DFT results

[r²SCAN] Ir3Ge2 (#63): mean Bader charge on iridium atoms = -0.44 e, mean Bader charge on germanium atoms = 0.67 e
[r²SCAN] Ba2Mg3Ga (#166): cell volume per atom = 31 Å^3/atom